First-principles data

crystal	case	functional	remark	result
MoO2Cl2 adsorbed on Si(100)-(2×1), with one F on each dimer atom	coverage 0.85 per nm², intact	ωB97M-V//r2SCAN+rVV10	not checked against measurements; a bond of the surface opens	adsorption energy (negative if bound) -0.98 eV
BuPO3H2 adsorbed on α-cristobalite SiO2(101) with 4.9 single silanols per nm²	coverage 0.61 per nm², intact	RPBE-D3//r2SCAN+rVV10	the same calculation in r2SCAN+rVV10 missed its lab check	adsorption energy (negative if bound) -1.17 eV
MoOCl4 adsorption complex on OH-covered amorphous Al2O3, with 7.2 OH groups/nm²	non-dissociative adsorption, θ = 0.90 nm⁻²	RPA@PBEsol//r2SCAN+rVV10	not checked against measurements; one small patch, and a learned potential made the glass; the surface is metastable, as it has a lower form	adsorption energy (negative if bound) -1.32 eV
atomic N on the bare (001) surface of monoclinic HfO2	surface concentration 0.95E14 cm-2	ωB97M-V//r2SCAN+rVV10	not checked against measurements; the surface is metastable, as it has a lower form; a bond of the surface opens	adsorption energy (negative if bound) -2.42 eV; adsorption energy (against half a free N2 molecule) 2.59 eV